reaction H2* → 2 H* on Si-terminated tetragonal MoSi2(112) precovered with 14.5 O per nm², 1.24 nm² cell
functional: rev-vdW-DF2
remark: the layer has a lower arrangement that the search missed; the surface itself rearranges; may include a further rebuilding of the surface
H-H distance in the transition state (breaking bond): 0.90 Å
magnitude of the transition state's imaginary frequency (rigid slab): 774 cm-1
net Bader charge on the adsorbate in the transition state: -0.20 e
zero-point correction to the forward barrier: -0.03 eV